Calculated properties

PBEsol gives Tl substituting for Hg in Mg₃HgSe₄ (space group P-43m) (1 in 4) an energy of substitution of 0.5 eV.
HSE06 predicts that Cl substituting for C (next to 3 Hf and 3 Zr) in Hf₃Zr₂C₂N₃ (space group Cm) (1 in 6) (remark: doubtful: it includes the strain energy of another functional's geometry) has an energy of substitution of 2.2 eV.
HISS predicts that a sheet of VSnS4 (space group C2/m) (1 layer) has a net spin moment of 0.2 μB/atom.
HSE06 gives Si substituting for Fe in D019 Fe3Ga (space group P63/mmc) (1 in 18) (remark: doubtful: it includes the strain energy of another functional's geometry) an energy of substitution of 0.0 eV.
PBEsol predicts that CaIrIn₄ (space group Pmma) has a mean atomic volume of 23 Å³/atom.
PBEsol predicts that SmPtSi (space group I4₁md) has a net spin moment of 1.9 μB/atom.
LDA gives a freestanding sheet of Sn₃TeSeS₄ a ΔEf of -0.3 eV per atom.
r2SCAN+D3(BJ)-ATM predicts that ScIn₂AlN₄ (space group R3m) has a calculated Eg^dir of 2.175 eV.
r2SCAN gives the SrRh₂Zn₂ (1 0 0) surface (space group I4/mmm) (4.3 Å film) an electron work function of 3.3 eV.
r2SCAN gives Pb substituting for Al in CsAlSe₂ (space group Ama2) (1 in 8) a M_tot per cell of 1 μB and a highest spin moment of any atom of 0.213 μB.
r2SCAN predicts that Cr substituting for Co (site 2 of 2) in Co2B2O5 (space group P-1) (1 in 8) has a calculated widest DOS gap near the Fermi level EF of 0.422 eV and a calculated electronic gap between occupied and empty levels of 0.422 eV.
PBEsol predicts that Sn substituting for Ga (site 2 of 2) in In₂Ga₃AlAs₆ (space group P-4m2) (1 in 6) has an energy of substitution of 1.1 eV.
EAM (force field) gives CoNi5Cu4 (space group P4/mmm) a G_Hill of 74.44 GPa, a VRH Young's modulus of 191.8 GPa, an elastic constant C11 of 276.8 GPa, an elastic constant C12 of 57.76 GPa, an elastic constant C13 of 122.2 GPa and an elastic constant C33 of 203.3 GPa.
HSE12s+SOC gives a (100) thin film of SrPdZnSn₂ (about 9 Å thick (on the ordered crystal's own axes), with Pt for the outermost Pd) an electron work function of 4.0 eV.
PBEsol predicts that NaAg3ZrSeS3 (space group R3m) has a mean atomic volume of 25 Å³/atom.
PBEsol predicts that Ta substituting for Ca in SrCaGaSi (space group Amm2) (1 in 7) (remark: doubtful: it relaxed to a cell whose proportions differ from the given one's by over 8%) has an energy of substitution of 2.7 eV.
PBEsol predicts that Cu3In (space group Immm) has a bulk modulus K of 134 GPa.
HSE06 gives TiNb (space group I4/mmm) a calculated energy gap of 0.0 eV.
HSE06 gives Ge substituting for Si in Ta2RuSi2 (space group C2/m) (1 in 12) (remark: doubtful: it includes the strain energy of another functional's geometry) an energy of substitution of 0.9 eV.
LDA+SOC predicts that rock salt neptunium monoselenide has a net spin moment of 1.5 μB/atom.
PBEsol gives Ni substituting for Ge in quartz-type germania (16.7% Ni) a M_tot per cell of 4 μB and a highest spin moment of any atom of 1.967 μB.
r2SCAN predicts that Ta substituting for Zr in ScZrP₂ (space group R-3m) (1 in 7) has a cell parameter a of 3.718 Å, a lattice parameter c of 18.40 Å, a doped-site bond distance d_avg, averaged over the 6 nearest neighbours of 2.579 Å and a ΔV_atom/V_atom of -1.210 %.
r2SCAN gives Na₂NiSnO₄ (space group P2/m) a cell parameter a of 5.340 Å, a b-axis lattice constant of 3.131 Å and a lattice parameter c of 5.631 Å.
PBEsol predicts that TaNiGa (space group P-6m2) has a ΔEf of -0.3 eV per atom.